Relaxed structures from a DFT study of B on Si's site at the Si core of the 30° Shockley partial in SiC (F-43m)

They can include metastable forms and reference structures, such as a clean host or a free molecule. Learned potentials proposed many of the starting structures, and made any amorphous part.

The defect in the perfect supercell (BC288Si287, charge +1), relaxed in r2SCAN:
576
Lattice="16.0065 -15.0911 0 16.0065 15.0911 0 0 0 12.3218" pbc="T T T"
C 16.006 -13.204 -0.001
Si 17.785 -12.575 -0.001
C 12.45 -10.691 -0.001
C 17.786 -10.689 -0.001
Si 14.23 -10.061 -0.001
Si 19.566 -10.059 -0.001
C 8.893 -8.175 -0.001
C 14.229 -8.174 -0.001
C 19.569 -8.174 0
Si 10.672 -7.546 -0.001
Si 16.01 -7.546 -0.001
C 10.671 -5.659 -0.001
C 16.01 -5.659 0
Si 12.451 -5.03 -0.001
Si 17.791 -5.031 -0.001
C 12.449 -3.143 -0.001
C 17.788 -3.145 0.001
C 23.126 -3.148 0.003
C 28.454 -3.142 -0.001
Si 14.229 -2.515 -0.001
Si 19.568 -2.517 0
C 8.891 -0.628 -0.001
C 14.227 -0.627 0
C 19.566 -0.63 0.002
Si 16.006 0.001 -0.001
Si 21.345 -0.003 0
C 5.334 1.887 -0.001
C 16.005 1.887 0
C 21.343 1.884 0.001
C 26.679 1.882 -0.001
Si 17.784 2.516 -0.001
Si 23.123 2.511 -0.001
C 7.113 4.402 -0.001
C 17.783 4.402 -0.001
C 23.121 4.399 -0.001
Si 24.9 5.028 -0.001
C 8.89 6.918 -0.001
Si 15.118 -12.575 1.539
C 15.118 -10.689 1.539
C 20.452 -10.69 1.54
Si 11.562 -10.062 1.539
Si 16.898 -10.06 1.539
C 11.561 -8.174 1.539
C 16.899 -8.174 1.54
C 22.232 -8.176 1.541
Si 8.003 -7.546 1.539
Si 13.341 -7.546 1.54
Si 18.679 -7.546 1.539
C 8.002 -5.66 1.539
C 13.34 -5.659 1.54
C 18.683 -5.66 1.539
C 24.012 -5.66 1.543
Si 9.782 -5.031 1.539
Si 15.12 -5.03 1.54
Si 20.467 -5.032 1.534
Si 25.789 -5.031 1.495
C 4.443 -3.144 1.538
C 9.781 -3.144 1.539
C 15.119 -3.143 1.541
C 20.458 -3.146 1.542
C 25.79 -3.145 1.543
Si 6.223 -2.515 1.539
Si 11.56 -2.515 1.539
Si 16.898 -2.515 1.54
Si 22.239 -2.52 1.537
Si 27.565 -2.516 1.535
C 0.887 -0.628 1.538
C 6.223 -0.629 1.539
C 11.559 -0.627 1.539
C 16.897 -0.629 1.541
C 22.235 -0.633 1.542
C 27.568 -0.629 1.54
Si 2.666 0.001 1.539
Si 8.001 0 1.539
Si 13.337 0.002 1.539
Si 18.676 -0.001 1.54
Si 24.016 -0.013 1.534
Si 29.345 0.001 1.538
C 2.667 1.887 1.539
C 8.001 1.887 1.539
C 13.336 1.89 1.539
C 18.674 1.886 1.541
C 24.013 1.879 1.538
C 29.346 1.887 1.539
Si 4.445 2.515 1.539
Si 9.778 2.517 1.538
Si 15.115 2.518 1.538
Si 20.454 2.514 1.539
Si 25.791 2.512 1.538
C 9.778 4.404 1.538
C 15.114 4.404 1.538
C 20.453 4.4 1.54
C 25.789 4.4 1.539
Si 6.224 5.03 1.539
Si 11.551 5.042 1.53
Si 16.893 5.032 1.538
Si 22.232 5.029 1.539
C 11.549 6.932 1.529
C 16.892 6.918 1.538
C 22.231 6.915 1.539
Si 8.004 7.548 1.535
Si 18.671 7.547 1.538
Si 13.327 7.554 1.53
C 13.32 9.437 1.528
C 18.669 9.432 1.538
Si 15.103 10.065 1.53
Si 20.45 10.061 1.538
C 15.113 11.949 1.537
Si 16.892 12.578 1.537
C 16.006 -13.204 3.079
Si 17.785 -12.575 3.079
C 12.451 -10.689 3.08
C 17.785 -10.69 3.08
Si 14.23 -10.06 3.08
Si 19.564 -10.061 3.079
C 8.893 -8.175 3.079
C 14.23 -8.174 3.08
C 19.565 -8.175 3.081
Si 10.672 -7.546 3.079
Si 16.01 -7.546 3.08
Si 21.344 -7.547 3.079
C 10.671 -5.659 3.079
C 16.011 -5.659 3.08
C 21.346 -5.661 3.082
Si 7.112 -5.031 3.079
Si 12.451 -5.03 3.08
Si 17.792 -5.031 3.079
Si 23.126 -5.032 3.076
C 7.112 -3.144 3.079
C 12.45 -3.143 3.08
C 17.789 -3.145 3.082
C 23.124 -3.146 3.084
C 28.455 -3.142 3.08
Si 3.554 -2.514 3.078
Si 8.891 -2.515 3.079
Si 14.229 -2.514 3.08
Si 19.568 -2.517 3.08
Si 24.903 -2.519 3.076
C 3.555 -0.629 3.079
C 8.89 -0.629 3.079
C 14.227 -0.627 3.08
C 19.567 -0.631 3.082
C 24.902 -0.632 3.082
C 30.234 -0.627 3.079
Si 0 0.002 3.079
Si 5.333 0 3.079
Si 10.669 0.001 3.079
Si 16.006 0.001 3.08
Si 21.346 -0.003 3.079
Si 26.68 -0.001 3.079
C 5.334 1.886 3.079
C 10.668 1.888 3.079
C 16.005 1.888 3.08
C 21.344 1.884 3.081
C 26.679 1.886 3.08
Si 7.112 2.515 3.079
Si 12.445 2.52 3.076
Si 17.784 2.516 3.08
Si 23.124 2.51 3.078
Si 28.458 2.515 3.079
C 7.112 4.401 3.08
C 12.443 4.409 3.076
C 17.783 4.402 3.08
C 23.122 4.398 3.079
Si 8.889 5.031 3.078
Si 14.222 5.035 3.075
Si 19.562 5.03 3.079
Si 24.901 5.029 3.079
C 8.89 6.917 3.08
C 14.221 6.921 3.076
C 19.561 6.917 3.079
Si 16 7.549 3.075
Si 21.34 7.545 3.079
Si 10.665 7.552 3.071
C 10.666 9.435 3.071
C 15.996 9.434 3.075
C 21.339 9.431 3.079
Si 12.441 10.064 3.071
Si 17.778 10.063 3.076
C 17.781 11.948 3.078
Si 14.226 12.579 3.077
Si 15.118 -12.575 4.62
C 15.118 -10.689 4.62
C 20.452 -10.691 4.62
Si 11.562 -10.061 4.62
Si 16.897 -10.061 4.62
C 11.562 -8.174 4.62
C 16.898 -8.174 4.62
C 22.231 -8.176 4.621
Si 8.003 -7.547 4.619
Si 13.341 -7.545 4.62
Si 18.677 -7.547 4.62
C 8.002 -5.66 4.619
C 13.341 -5.658 4.62
C 18.679 -5.66 4.622
C 24.011 -5.661 4.623
Si 9.782 -5.031 4.62
Si 15.121 -5.03 4.62
Si 20.458 -5.033 4.621
Si 25.788 -5.03 4.619
C 4.443 -3.144 4.619
C 9.78 -3.144 4.62
C 15.119 -3.143 4.621
C 20.457 -3.146 4.624
C 25.79 -3.145 4.623
Si 6.222 -2.516 4.619
Si 11.559 -2.515 4.62
Si 16.898 -2.515 4.621
Si 22.236 -2.518 4.621
Si 27.567 -2.514 4.619
C 0.888 -0.628 4.619
C 6.222 -0.629 4.619
C 11.559 -0.627 4.62
C 16.897 -0.629 4.621
C 22.235 -0.632 4.624
C 27.568 -0.628 4.62
Si 2.666 0.001 4.619
Si 8.001 0 4.619
Si 13.337 0.003 4.619
Si 18.676 -0.001 4.621
Si 24.014 -0.003 4.62
Si 29.346 0.002 4.619
C 2.667 1.886 4.62
C 8.001 1.886 4.62
C 13.335 1.892 4.62
C 18.675 1.886 4.621
C 24.013 1.883 4.622
C 29.346 1.888 4.62
Si 4.445 2.515 4.62
Si 9.778 2.516 4.619
Si 15.114 2.518 4.619
Si 20.454 2.514 4.62
Si 25.791 2.514 4.62
C 9.778 4.402 4.62
C 15.113 4.405 4.619
C 20.453 4.4 4.62
C 25.79 4.401 4.62
Si 6.223 5.029 4.62
Si 11.554 5.036 4.617
Si 16.892 5.033 4.618
Si 22.232 5.027 4.62
C 11.554 6.922 4.62
C 16.89 6.919 4.619
C 22.231 6.915 4.62
Si 8.002 7.545 4.619
Si 18.67 7.547 4.618
Si 13.332 7.551 4.616
C 13.332 9.435 4.62
C 18.667 9.433 4.619
Si 15.11 10.065 4.617
Si 20.448 10.061 4.618
C 15.114 11.949 4.619
Si 16.893 12.578 4.619
C 16.006 -13.204 6.16
Si 17.785 -12.575 6.16
C 12.451 -10.689 6.16
C 17.785 -10.69 6.16
Si 14.23 -10.06 6.16
Si 19.564 -10.062 6.16
C 8.893 -8.175 6.16
C 14.23 -8.173 6.161
C 19.565 -8.175 6.161
Si 10.672 -7.546 6.16
Si 16.01 -7.545 6.161
Si 21.344 -7.548 6.161
C 10.671 -5.659 6.16
C 16.011 -5.659 6.162
C 21.347 -5.662 6.165
Si 7.112 -5.031 6.159
Si 12.451 -5.03 6.16
Si 17.792 -5.031 6.163
Si 23.126 -5.033 6.163
C 7.112 -3.144 6.159
C 12.449 -3.143 6.16
C 17.789 -3.145 6.163
C 23.125 -3.148 6.167
C 28.455 -3.142 6.16
Si 3.554 -2.514 6.159
Si 8.891 -2.515 6.16
Si 14.228 -2.514 6.16
Si 19.568 -2.517 6.163
Si 24.904 -2.519 6.163
C 3.555 -0.629 6.16
C 8.89 -0.628 6.16
C 14.227 -0.627 6.16
C 19.567 -0.631 6.163
C 24.903 -0.633 6.164
C 30.234 -0.627 6.16
Si 0 0.002 6.16
Si 5.333 0 6.16
Si 10.669 0.001 6.16
Si 16.006 0.001 6.16
Si 21.346 -0.003 6.163
Si 26.681 0 6.161
C 5.334 1.886 6.16
C 10.668 1.888 6.16
C 16.005 1.888 6.16
C 21.344 1.883 6.163
C 26.679 1.886 6.161
Si 7.112 2.515 6.16
Si 12.445 2.521 6.16
Si 17.784 2.516 6.16
Si 23.124 2.51 6.162
Si 28.458 2.516 6.16
C 7.112 4.401 6.16
C 12.443 4.409 6.162
C 17.783 4.402 6.16
C 23.122 4.398 6.161
Si 8.889 5.031 6.16
Si 14.222 5.036 6.159
Si 19.562 5.031 6.159
Si 24.901 5.029 6.16
C 8.89 6.916 6.161
C 14.221 6.921 6.161
C 19.561 6.917 6.159
Si 15.999 7.549 6.159
Si 21.34 7.545 6.159
Si 10.666 7.551 6.163
C 10.667 9.435 6.175
C 15.996 9.434 6.162
C 21.339 9.431 6.159
Si 12.442 10.063 6.163
Si 17.778 10.063 6.159
C 17.781 11.948 6.159
Si 14.226 12.578 6.159
Si 15.118 -12.575 7.7
C 15.119 -10.688 7.7
C 20.452 -10.69 7.701
Si 11.562 -10.062 7.701
Si 16.898 -10.06 7.701
C 11.561 -8.174 7.7
C 16.899 -8.174 7.702
C 22.232 -8.176 7.702
Si 8.003 -7.547 7.7
Si 13.341 -7.546 7.701
Si 18.679 -7.546 7.702
C 8.002 -5.66 7.7
C 13.34 -5.658 7.701
C 18.683 -5.66 7.705
C 24.014 -5.662 7.706
Si 9.781 -5.031 7.7
Si 15.12 -5.03 7.701
Si 20.467 -5.032 7.708
Si 25.791 -5.032 7.738
C 4.443 -3.144 7.699
C 9.78 -3.144 7.7
C 15.118 -3.143 7.701
C 20.459 -3.147 7.706
C 25.792 -3.147 7.706
Si 6.223 -2.515 7.7
Si 11.56 -2.515 7.7
Si 16.898 -2.515 7.702
Si 22.239 -2.52 7.706
Si 27.567 -2.515 7.702
C 0.887 -0.628 7.7
C 6.223 -0.629 7.7
C 11.559 -0.628 7.7
C 16.896 -0.629 7.701
C 22.236 -0.634 7.706
C 27.568 -0.628 7.701
Si 2.666 0.001 7.7
Si 8.001 0 7.7
Si 13.337 0.002 7.7
Si 18.675 0 7.702
Si 24.016 -0.013 7.707
Si 29.346 0.001 7.7
C 2.667 1.886 7.7
C 8.001 1.887 7.7
C 13.336 1.889 7.7
C 18.674 1.886 7.701
C 24.014 1.878 7.705
C 29.346 1.887 7.7
Si 4.445 2.515 7.7
Si 9.779 2.518 7.7
Si 15.115 2.518 7.699
Si 20.454 2.514 7.701
Si 25.791 2.512 7.702
C 9.778 4.404 7.701
C 15.114 4.404 7.7
C 20.452 4.401 7.7
C 25.789 4.4 7.701
Si 6.224 5.03 7.701
Si 11.552 5.043 7.704
Si 16.893 5.033 7.698
Si 22.232 5.028 7.7
C 11.549 6.933 7.712
C 16.892 6.918 7.699
C 22.23 6.915 7.7
Si 8.004 7.545 7.702
Si 18.671 7.547 7.698
Si 13.327 7.554 7.702
C 13.319 9.437 7.712
C 18.67 9.432 7.699
Si 15.102 10.064 7.704
Si 20.45 10.061 7.699
C 15.113 11.949 7.7
Si 16.892 12.577 7.699
C 16.006 -13.204 9.24
Si 17.785 -12.575 9.241
C 12.45 -10.69 9.241
C 17.786 -10.689 9.241
Si 14.23 -10.061 9.241
Si 19.566 -10.06 9.241
C 8.892 -8.175 9.24
C 14.23 -8.174 9.241
C 19.568 -8.174 9.242
Si 10.672 -7.546 9.241
Si 16.01 -7.545 9.241
Si 21.35 -7.544 9.244
C 10.671 -5.659 9.24
C 16.01 -5.659 9.242
Si 7.112 -5.031 9.24
Si 12.451 -5.03 9.241
Si 17.791 -5.031 9.243
C 7.112 -3.144 9.24
C 12.449 -3.143 9.241
C 17.788 -3.144 9.243
C 23.128 -3.15 9.249
C 28.455 -3.142 9.242
Si 3.554 -2.514 9.24
Si 8.891 -2.515 9.24
Si 14.228 -2.515 9.241
Si 19.567 -2.517 9.244
C 3.555 -0.629 9.24
C 8.891 -0.628 9.24
C 14.227 -0.627 9.241
C 19.566 -0.63 9.243
C 30.233 -0.628 9.24
Si -0.002 0.001 9.24
Si 5.334 0.001 9.24
Si 10.669 0.001 9.24
Si 16.006 0.001 9.241
Si 21.345 -0.003 9.244
Si 26.679 -0.008 9.243
C 5.334 1.887 9.241
C 10.669 1.888 9.24
C 16.005 1.887 9.241
C 21.343 1.884 9.242
C 26.679 1.882 9.242
Si 7.112 2.517 9.24
Si 12.446 2.519 9.239
Si 17.784 2.516 9.24
Si 23.123 2.51 9.242
Si 28.457 2.513 9.241
C 7.113 4.402 9.241
C 12.445 4.406 9.241
C 17.783 4.402 9.24
C 23.121 4.398 9.241
Si 8.889 5.036 9.241
Si 14.223 5.035 9.239
Si 19.562 5.031 9.24
Si 24.9 5.028 9.241
C 8.89 6.917 9.242
C 14.223 6.92 9.24
C 19.561 6.917 9.24
Si 16 7.549 9.239
Si 21.341 7.545 9.239
C 16 9.434 9.24
C 21.34 9.432 9.239
Si 17.779 10.062 9.239
C 17.782 11.948 9.24
Si 14.222 12.577 9.24
C 21.364 -5.66 9.252
Si 23.163 -5.035 9.264
Si 24.918 -2.553 9.264
C 24.907 -0.649 9.251
Si 10.651 7.588 9.258
C 10.609 9.475 9.345
Si 12.403 10.065 9.257
B 25.776 -5.021 10.746
Si 15.117 -12.578 10.781
C 15.117 -10.69 10.781
C 20.456 -10.686 10.781
Si 11.562 -10.062 10.781
Si 16.898 -10.061 10.781
C 11.561 -8.175 10.781
C 16.898 -8.174 10.781
C 22.245 -8.163 10.782
Si 8.003 -7.546 10.78
Si 13.341 -7.546 10.781
Si 18.679 -7.545 10.782
Si 24.031 -7.508 10.777
C 8.002 -5.66 10.78
C 13.34 -5.659 10.781
C 18.681 -5.659 10.783
C 24.129 -5.623 10.787
Si 9.781 -5.031 10.78
Si 15.12 -5.03 10.781
Si 20.466 -5.032 10.783
C 25.793 -3.269 10.787
C 4.443 -3.144 10.78
C 9.781 -3.144 10.78
C 15.118 -3.143 10.782
C 20.457 -3.146 10.784
Si 6.223 -2.515 10.78
Si 11.56 -2.515 10.781
Si 16.898 -2.515 10.782
Si 22.239 -2.52 10.784
Si 27.538 -2.548 10.777
C 0.888 -0.628 10.78
C 6.223 -0.629 10.78
C 11.559 -0.627 10.781
C 16.896 -0.629 10.782
C 22.234 -0.632 10.784
C 27.561 -0.645 10.782
Si 2.667 0.002 10.78
Si 8.001 0 10.78
Si 13.337 0.002 10.78
Si 18.675 0 10.782
Si 24.016 -0.011 10.783
Si 29.339 -0.008 10.78
C 2.668 1.888 10.781
C 8.001 1.887 10.781
C 13.336 1.889 10.78
C 18.674 1.886 10.782
C 24.012 1.88 10.782
C 29.343 1.882 10.781
Si 4.447 2.518 10.781
Si 9.779 2.518 10.78
Si 15.115 2.518 10.78
Si 20.454 2.514 10.781
Si 25.79 2.511 10.781
C 9.779 4.404 10.78
C 15.115 4.403 10.78
C 20.452 4.401 10.781
C 25.789 4.399 10.781
Si 6.23 5.039 10.78
Si 11.553 5.039 10.778
Si 16.893 5.032 10.779
Si 22.232 5.029 10.78
C 11.555 6.922 10.78
C 16.892 6.918 10.78
C 22.231 6.915 10.78
Si 18.671 7.547 10.779
Si 13.329 7.553 10.777
C 13.332 9.435 10.78
C 18.67 9.432 10.78
Si 15.106 10.064 10.777
Si 20.45 10.061 10.78
C 15.114 11.949 10.78
Si 16.892 12.578 10.779
C 10.617 9.47 12.239
Si 21.351 -7.542 12.318
C 21.364 -5.659 12.317
Si 7.113 -5.031 12.32
Si 23.164 -5.033 12.296
C 7.112 -3.144 12.32
Si 24.916 -2.555 12.295
Si 3.554 -2.514 12.32
Si 8.891 -2.515 12.321
C 3.555 -0.629 12.32
C 24.906 -0.649 12.317
C 30.233 -0.628 12.321
Si -0.002 0.001 12.32
Si 5.334 0.001 12.32
Si 10.669 0.001 12.32
Si 26.678 -0.009 12.318
C 10.668 1.888 12.32
Si 7.112 2.516 12.32
Si 12.446 2.519 12.319
Si 28.457 2.513 12.32
C 12.445 4.406 12.319
Si 8.889 5.036 12.317
Si 14.223 5.035 12.318
Si 19.562 5.031 12.32
C 14.223 6.92 12.319
C 19.561 6.917 12.32
Si 16.001 7.549 12.318
Si 21.341 7.545 12.32
Si 10.651 7.588 12.294
C 16 9.434 12.318
C 21.34 9.431 12.32
Si 12.403 10.065 12.294
Si 17.78 10.063 12.318
C 17.781 11.948 12.32
Si 14.221 12.578 12.317
